Calculated properties

In2PtPd3Te6 in P-3m1, #164 by r²SCAN+rVV10 => electric field gradient (EFG) V_zz at palladium nuclei 5.62 ×10²¹ V/m², EFG asymmetry (Pd) 0.26, Pd quadrupolar coupling constant C_Q (absolute value) 89.7 MHz, highest NQR transition frequency for Pd 26.6 MHz, electric field gradient (EFG) V_zz at indium nuclei -2.56 ×10²¹ V/m², EFG asymmetry (In) 0.00
Sr2NdCu2GaO7 in Ima2 by r²SCAN+U => electric field gradient (EFG) V_zz at strontium nuclei -3.25 ×10²¹ V/m², EFG asymmetry (Sr) 0.73, Sr quadrupolar coupling constant C_Q (absolute value) 24.0 MHz, highest NQR transition frequency for Sr 3.82 MHz, electric field gradient (EFG) V_zz at copper nuclei -11.3 ×10²¹ V/m², EFG asymmetry (Cu) 0.04
PdSeICl in P-1 by r²SCAN+rVV10 => electric field gradient (EFG) V_zz at selenium nuclei 34.7 ×10²¹ V/m², EFG asymmetry (Se) 0.15, electric field gradient (EFG) V_zz at iodine nuclei 111 ×10²¹ V/m², EFG asymmetry (I) 0.06, I quadrupolar coupling constant C_Q (absolute value) 1844 MHz, highest NQR transition frequency for I 553 MHz
SnAu4Mg2 in C2/m, #12 by DFT-r2SCAN => electric field gradient (EFG) V_zz at tin nuclei 4.60 ×10²¹ V/m², EFG asymmetry (Sn) 0.78